Mo3Fe3Al2C2 in No. 115
functional: PBE
magnetic moment per atom: 0.51 μB per atom

Sn4C3Ge in No. 156, -0.75% biaxial strain in the (11-20) plane
functional: r2SCAN
electronic DOS in a window of about ±0.2 eV centered on the Fermi energy: 0.224 states/eV per atom

PbSi5Ge5C in No. 8
functional: PBEsol
formation enthalpy: 0.18 eV atom⁻¹

Li8S3O in No. 221, +0.75% biaxial strain in the (001) plane
functional: r2SCAN
direction-averaged hole mass mh (harmonic mean): 0.828 mₑ